Simulation summary

Q: What does r²SCAN give for an In atom (bonded to 6 O; 3.31 Å from the defect) at an O vacancy (charge +2; the missing O was bonded to 3 In; nearest metals In at 2.1 Å, In at 2.3 Å, In at 2.4 Å, In at 3.0 Å and In at 3.2 Å) in amorphous In-Ga-Zn oxide (In:Ga:Zn = 5:1:6) (remark: not checked against measurements; a learned potential made the glass; without the cell's charged background, about 0.2 eV higher per unit of positive charge; with the core hole its sign may differ)?
A: The initial-state In 1s binding-energy shift (relative to its element's mean in the defect-free film) is 0.04 eV and the initial-state In 1s binding-energy shift (relative to the same atom without the defect) is 0.02 eV.

Task: estimate the r²SCAN result for an In atom (bonded to 5 O; 3.79 Å from the defect) at an O vacancy holding one H (charge -1; as H on metal; the missing O was bonded to 4 In; nearest metals In at 2.0 Å, In at 2.2 Å, In at 2.3 Å, In at 2.4 Å and Zn at 3.3 Å) in amorphous indium zinc oxide with an atomic In:Zn ratio of 5:1 (remark: not checked against measurements; a learned potential made the glass; it may ionize in a larger cell; metals trap two of the electrons, and in HSE06 such forms are almost never as stable as charge +1; without the cell's charged background, about 0.2 eV higher per unit of positive charge; with the core hole its sign may differ).
Answer: initial-state In 1s binding-energy shift (relative to its element's mean in the defect-free film) -0.10 eV and initial-state In 1s binding-energy shift (relative to the same atom without the defect) 0.05 eV

Task: estimate the r²SCAN result for an In atom (bonded to 5 O; to 6 O without the defect; 2.06 Å from the defect) at an O vacancy (charge 0; the missing O was bonded to 3 In; nearest metals In at 1.6 Å, In at 2.0 Å, In at 2.1 Å, Zn at 3.6 Å and Zn at 3.6 Å) in amorphous In-Zn oxide (In:Zn = 2:1) (remark: not checked against measurements; a learned potential made the glass; with the core hole its sign may differ).
Answer: initial-state In 1s binding-energy shift (relative to its element's mean in the defect-free film) 0.57 eV and initial-state In 1s binding-energy shift (relative to the same atom without the defect) 0.47 eV

Q: What does r²SCAN give for an In atom (bonded to 5 O; 3.41 Å from the defect) at interstitial H (charge -1; as a hydroxyl; nearest metals Ga at 2.4 Å, In at 2.7 Å, Ga at 3.0 Å, Ga at 3.3 Å and Ga at 3.4 Å) in amorphous In-Ga-Zn oxide (In:Ga:Zn = 1:4:1) (remark: not checked against measurements; a learned potential made the glass; metals trap two of the electrons, and in HSE06 such forms are almost never as stable as charge +1; includes a lasting rearrangement of the glass; without the cell's charged background, about 0.2 eV higher per unit of positive charge; with the core hole its sign may differ)?
A: The initial-state In 1s binding-energy shift (relative to its element's mean in the defect-free film) is -0.10 eV and the initial-state In 1s binding-energy shift (relative to the same atom without the defect) is 0.23 eV.

Task: estimate the r²SCAN result for an In atom (with a share of the trapped electrons; neighbours O at 2.08, 2.12 and 2.13 Å; nearest metal Ga at 2.65 Å; 2.03 Å from the defect) at an O vacancy holding one H (charge -1; as H on metal; the missing O was bonded to 1 In, 1 Ga and 1 Zn; nearest metals Ga at 1.5 Å, Zn at 1.9 Å, In at 2.0 Å, Zn at 3.4 Å and Zn at 3.7 Å) in amorphous mixed oxide of indium, gallium and zinc in the atomic proportions 2:1:2 (remark: not checked against measurements; a learned potential made the glass; it may ionize in a larger cell; metals trap two of the electrons, and in HSE06 such forms are almost never as stable as charge +1; without the cell's charged background, about 0.2 eV higher per unit of positive charge; with the core hole its sign may differ).
Answer: initial-state In 1s binding-energy shift (relative to its element's mean in the defect-free film) -0.28 eV and initial-state In 1s binding-energy shift (relative to the same atom without the defect) -0.02 eV

Q: What does r²SCAN give for an In atom (with a share of the trapped electrons; neighbours O at 2.10, 2.13, 2.26 and 2.47 Å; nearest metal In at 2.75 Å; 2.95 Å from the defect) at interstitial H (charge -1; as a hydroxyl; nearest metals Zn at 2.3 Å, Zn at 2.4 Å, In at 3.0 Å, Ga at 3.0 Å and In at 3.0 Å) in melt-quenched amorphous InGaZnO<sub>4</sub> (quench rate 270 K/ps) (remark: not checked against measurements; a learned potential made the glass; metals trap two of the electrons, and in HSE06 such forms are almost never as stable as charge +1; without the cell's charged background, about 0.2 eV higher per unit of positive charge; with the core hole its sign may differ)?
A: The initial-state In 1s binding-energy shift (relative to its element's mean in the defect-free film) is 0.12 eV and the initial-state In 1s binding-energy shift (relative to the same atom without the defect) is 0.01 eV.

Task: estimate the r²SCAN result for an In atom (bonded to 6 O; 3.84 Å from the defect) at an O vacancy holding one H (charge -1; as H on metal; the missing O was bonded to 1 In and 2 Ga; nearest metals In at 1.5 Å, Ga at 2.1 Å, Ga at 2.1 Å, In at 3.2 Å and Ga at 3.4 Å) in amorphous indium gallium oxide with an atomic In:Ga ratio of 2:1 (remark: not checked against measurements; a learned potential made the glass; the structure isn't a minimum in HSE06; it may ionize in a larger cell; metals trap two of the electrons, and in HSE06 such forms are almost never as stable as charge +1; without the cell's charged background, about 0.2 eV higher per unit of positive charge; with the core hole its sign may differ).
Answer: initial-state In 1s binding-energy shift (relative to its element's mean in the defect-free film) -0.05 eV and initial-state In 1s binding-energy shift (relative to the same atom without the defect) 0.04 eV

Task: estimate the r²SCAN result for an In atom (neighbours O at 2.09, 2.11, 2.16, 2.20, 2.22 and 2.26 Å; nearest metal Ga at 3.07 Å) in amorphous indium gallium oxide with an atomic In:Ga ratio of 1:2 (quenched structure 6, no defects) (remark: not checked against measurements; a learned potential made the glass).
Answer: initial-state In 1s binding-energy shift (relative to its element's mean in the defect-free film) -0.06 eV

Q: What does r²SCAN give for an In atom (with a share of the trapped electrons; neighbours O at 2.06, 2.20, 2.27 and 2.40 Å; nearest metal Zn at 2.57 Å; 1.93 Å from the defect) at an O vacancy (charge 0; the missing O was bonded to 2 In and 2 Zn; nearest metals Zn at 1.5 Å, In at 1.9 Å, In at 2.3 Å, Zn at 2.3 Å and Zn at 3.5 Å) in amorphous mixed oxide of indium, gallium and zinc in the atomic proportions 3:1:1 (remark: not checked against measurements; a learned potential made the glass; it may ionize in a larger cell; with the core hole its sign may differ)?
A: The initial-state In 1s binding-energy shift (relative to its element's mean in the defect-free film) is 0.20 eV and the initial-state In 1s binding-energy shift (relative to the same atom without the defect) is 0.05 eV.

Q: What does r²SCAN give for an In atom (bonded to 6 O; to 5 O without the defect; 3.83 Å from the defect) at an O vacancy holding two H (charge 0; as two H on metals; the missing O was bonded to 2 In and 2 Ga; nearest metals Ga at 2.2 Å, Ga at 2.2 Å, In at 2.3 Å, In at 2.8 Å and In at 3.4 Å) in amorphous In-Ga oxide (In:Ga = 1:1) (remark: not checked against measurements; a learned potential made the glass; with the core hole its sign may differ)?
A: The initial-state In 1s binding-energy shift (relative to its element's mean in the defect-free film) is -0.14 eV and the initial-state In 1s binding-energy shift (relative to the same atom without the defect) is -0.04 eV.

Q: What does r²SCAN give for an In atom (bonded to 6 O; to 5 O without the defect; 2.63 Å from the defect) at interstitial H (charge -1; as a hydroxyl; nearest metals Zn at 2.3 Å, Zn at 2.3 Å, Zn at 2.6 Å, In at 2.6 Å and In at 2.6 Å) in amorphous In-Zn oxide (In:Zn = 1:5) (remark: not checked against measurements; a learned potential made the glass; metals trap two of the electrons, and in HSE06 such forms are almost never as stable as charge +1; without the cell's charged background, about 0.2 eV higher per unit of positive charge; with the core hole its sign may differ)?
A: The initial-state In 1s binding-energy shift (relative to its element's mean in the defect-free film) is 0.04 eV and the initial-state In 1s binding-energy shift (relative to the same atom without the defect) is -0.17 eV.

Task: estimate the r²SCAN result for an In atom (bonded to 6 O; 2.97 Å from the defect) at interstitial H (charge -1; as H on metal; nearest metals In at 1.8 Å, In at 1.9 Å, In at 2.7 Å, In at 3.0 Å and Zn at 3.2 Å) in amorphous In-Ga-Zn oxide (In:Ga:Zn = 3:2:1) (remark: not checked against measurements; a learned potential made the glass; usually not the lowest form at this charge; without the cell's charged background, about 0.2 eV higher per unit of positive charge; with the core hole its sign may differ).
Answer: initial-state In 1s binding-energy shift (relative to its element's mean in the defect-free film) -0.30 eV and initial-state In 1s binding-energy shift (relative to the same atom without the defect) -0.09 eV